{"compound": "Cu₂SiS₃", "space_group": "Cmc2₁, orthorhombic", "system": "+1% uniaxial strain parallel to [100]", "method": "r2SCAN+rVV10", "E_strained − E_unstrained [meV/atom]": 0.572, "uniaxial stress σ (positive in tension) [GPa]": 1.074}
{"compound": "MoSi2-type Au₂Al", "space_group": "I4/mmm, tetragonal", "system": "(001) plane strained biaxially by +1%, remaining dimensions unchanged", "method": "MACE-MPA-0 (machine-learned potential)", "E_strained − E_unstrained [meV/atom]": 2.800, "avg. in-plane stress (+ = tension) [GPa]": 2.587}
{"compound": "wurtzite CdS", "system": "-1% uniaxial strain parallel to [0001]", "method": "MACE-MPA-0 (machine-learned potential)", "E_strained − E_unstrained [meV/atom]": 0.544, "uniaxial stress σ (positive in tension) [GPa]": -0.651}
{"compound": "Si7C", "space_group": "Amm2", "system": "+3.38% shear strain between [100] and [001]", "method": "HSE06 hybrid DFT", "E_strained − E_unstrained [meV/atom]": 5.495, "tangential stress [GPa]": 2.994}
{"compound": "SrIr₂O₆", "space_group": "P3̄1m, trigonal", "system": "+1.8% [112̄0]/[11̄00] shear strain", "method": "SevenNet-0 (machine-learned potential)", "E_strained − E_unstrained [meV/atom]": 0.321, "tangential stress [GPa]": 0.393}
{"compound": "CuNiGe₃O₈", "space_group": "Cm, monoclinic", "system": "(100) plane strained biaxially by -2.25%, remaining dimensions unchanged", "method": "PET-OMat-S (machine-learned potential)", "E_strained − E_unstrained [meV/atom]": 14.86, "avg. in-plane stress (+ = tension) [GPa]": -10.38}
{"compound": "Mo4STe7", "space_group": "P3m1", "system": "-3% uniaxial strain along [0001], other dimensions held", "method": "rVV10", "E_strained − E_unstrained [meV/atom]": 4.393, "uniaxial stress σ (positive in tension) [GPa]": -2.006}
{"compound": "In₆As₅N", "space_group": "P31m, trigonal", "system": "+0.5% (101̄0) biaxial strain", "method": "DFT (PBEsol)", "E_strained − E_unstrained [meV/atom]": 0.398, "avg. in-plane stress (+ = tension) [GPa]": 0.531}
{"compound": "2H-SnS₂", "space_group": "P3̄m1, trigonal", "system": "+1.5% [11̄00]/[0001] shear strain", "method": "rev-vdW-DF2", "E_strained − E_unstrained [meV/atom]": 0.161, "tangential stress [GPa]": 0.148}
{"compound": "Y₂SiMoO₈", "space_group": "I4̄, tetragonal", "system": "(001) plane strained biaxially by +2.4%, remaining dimensions unchanged", "method": "SevenNet-0+D3(BJ) (machine-learned potential)", "E_strained − E_unstrained [meV/atom]": 14.51, "avg. in-plane stress (+ = tension) [GPa]": 7.783}
{"compound": "MgZnS2", "space_group": "Pna21", "system": "+1% biaxial strain in the (001) plane", "method": "DFT (PBEsol)", "E_strained − E_unstrained [meV/atom]": 1.483, "avg. in-plane stress (+ = tension) [GPa]": 1.129}
{"compound": "SrRu₂O₆", "space_group": "P3̄1m, trigonal", "system": "(101̄0) plane strained biaxially by +1.6%, remaining dimensions unchanged", "method": "HISS", "remark": "doubtful: the cells may differ in a second way, such as a distortion that only some of them made, so their differences needn't come from the stated change", "E_strained − E_unstrained [meV/atom]": -49.66, "avg. in-plane stress (+ = tension) [GPa]": 1.695}
{"compound": "CsMgAgS₂", "space_group": "Cmme, orthorhombic", "system": "+3% (010) biaxial strain", "method": "PET-OMAD-S+D3(BJ) (machine-learned potential)", "E_strained − E_unstrained [meV/atom]": 7.205, "avg. in-plane stress (+ = tension) [GPa]": 1.492}
{"compound": "MgZn4Se2Te3", "space_group": "I-4m2", "system": "+2.4% uniaxial strain along [001]", "method": "SevenNet-l3i5 (machine-learned potential)", "E_strained − E_unstrained [meV/atom]": 1.497, "uniaxial stress σ (positive in tension) [GPa]": 0.752}
{"compound": "ordered In₀.₅Al₀.₅N", "space_group": "P3m1, trigonal", "system": "+1% (112̄0) biaxial strain", "method": "OFR2", "E_strained − E_unstrained [meV/atom]": 3.300, "avg. in-plane stress (+ = tension) [GPa]": 3.213}
{"compound": "MgBi2Te4", "space_group": "R-3m", "system": "+3.6% shear strain between [0001] and [1-100]", "method": "DFT-LDA", "E_strained − E_unstrained [meV/atom]": 3.828, "tangential stress [GPa]": 1.112}
{"compound": "Li₂TlGaTe₄", "space_group": "I4̄, tetragonal", "system": "-2% uniaxial strain parallel to [001]", "method": "DFT (PBEsol)", "E_strained − E_unstrained [meV/atom]": 0.718, "uniaxial stress σ (positive in tension) [GPa]": -0.356}
{"compound": "palmierite-type Ba3Nb2O8", "space_group": "R-3m", "system": "-3% biaxial strain in the (10-10) plane", "method": "r2SCAN+rVV10", "E_strained − E_unstrained [meV/atom]": 15.78, "avg. in-plane stress (+ = tension) [GPa]": -5.025}
{"compound": "Ba4SeTe3", "space_group": "Pmmm", "system": "-2.4% biaxial strain in the (001) plane", "method": "DFT-LDA", "E_strained − E_unstrained [meV/atom]": 10.84, "avg. in-plane stress (+ = tension) [GPa]": -1.814}
{"compound": "AlBP₂", "space_group": "P3m1, trigonal", "system": "+1% uniaxial strain parallel to [11̄00]", "method": "r2SCAN meta-GGA", "E_strained − E_unstrained [meV/atom]": 0.916, "uniaxial stress σ (positive in tension) [GPa]": 1.878}
{"compound": "V₂Cr₃", "space_group": "I4/mmm, tetragonal", "system": "+0.5% (110) biaxial strain", "method": "MACE-MPA-0 (machine-learned potential)", "E_strained − E_unstrained [meV/atom]": 0.673, "avg. in-plane stress (+ = tension) [GPa]": 1.741}
{"compound": "beta-TeO₃", "system": "+0.8% (101̄0) biaxial strain", "method": "rMS-RPBEl", "E_strained − E_unstrained [meV/atom]": 0.991, "avg. in-plane stress (+ = tension) [GPa]": 2.034}
{"compound": "ordered Ga₀.₅Al₀.₅BN₂", "space_group": "Pm, monoclinic", "system": "+1.5% (010) biaxial strain", "method": "DFT (PBEsol)", "E_strained − E_unstrained [meV/atom]": 7.523, "avg. in-plane stress (+ = tension) [GPa]": 9.714}
{"compound": "ordered Ge₀.₃Si₀.₇", "space_group": "Imm2, orthorhombic", "system": "-0.5% uniaxial strain parallel to [010]", "method": "Tersoff (force field)", "E_strained − E_unstrained [meV/atom]": 0.237, "uniaxial stress σ (positive in tension) [GPa]": -0.722}
{"compound": "zinc-blende BP", "space_group": "F-43m", "system": "-2.4% uniaxial strain along [001]", "method": "PET-OMAD-S (machine-learned potential)", "E_strained − E_unstrained [meV/atom]": 5.272, "uniaxial stress σ (positive in tension) [GPa]": -6.019}
{"compound": "MgAl₂O₄ spinel", "space_group": "Fd3̄m, cubic", "system": "(111) plane strained biaxially by -2.4%, remaining dimensions unchanged", "method": "MS-B86bl", "E_strained − E_unstrained [meV/atom]": 17.90, "avg. in-plane stress (+ = tension) [GPa]": -12.51}
{"compound": "ZnGeO₃ ilmenite", "system": "+3% (112̄0) biaxial strain", "method": "r2SCAN meta-GGA", "remark": "doubtful: a label or description may not fit the structure that was computed", "E_strained − E_unstrained [meV/atom]": 14.54}
{"compound": "Ga5Al2SbAs6", "space_group": "R3m", "system": "+2% uniaxial strain along [11-20]", "method": "r2SCAN meta-GGA", "E_strained − E_unstrained [meV/atom]": 3.248, "uniaxial stress σ (positive in tension) [GPa]": 2.165}
{"compound": "ScSbO₄", "space_group": "Cmmm, orthorhombic", "system": "(010) plane strained biaxially by -3%, remaining dimensions unchanged", "method": "WC", "E_strained − E_unstrained [meV/atom]": 43.19, "avg. in-plane stress (+ = tension) [GPa]": -20.70}
{"compound": "BN", "space_group": "F-43m", "system": "+0.75% shear strain between [110] and [001]", "method": "LAK", "E_strained − E_unstrained [meV/atom]": 0.467, "tangential stress [GPa]": 3.513}
{"compound": "CsRb2InBr4", "space_group": "P2/m", "system": "+1.2% uniaxial strain along [010]", "method": "DFT (PBEsol)", "E_strained − E_unstrained [meV/atom]": 0.204, "uniaxial stress σ (positive in tension) [GPa]": 0.136}
{"compound": "CuSiO₃", "space_group": "Pmma, orthorhombic", "system": "+1% (001) biaxial strain", "method": "SevenNet-0+D3(BJ) (machine-learned potential)", "remark": "not the ground state", "E_strained − E_unstrained [meV/atom]": 1.007, "avg. in-plane stress (+ = tension) [GPa]": 1.415}